MgZnSe2 (P-4m2), Nb on Mg's site, an ordered alloy
functional: DD-RSH-CAM
shortest Nb–Se bond length, q = +3: 2.40 Å
magnitude of the Nb displacement from its lattice site for defect charge +3: 0.01 Å
shortest Nb–Se bond length, q = +2: 2.46 Å
magnitude of the Nb displacement from its lattice site for defect charge +2: 0.01 Å
shortest Nb–Se bond length, q = 0: 2.61 Å
magnitude of the Nb displacement from its lattice site for defect charge 0: 0.10 Å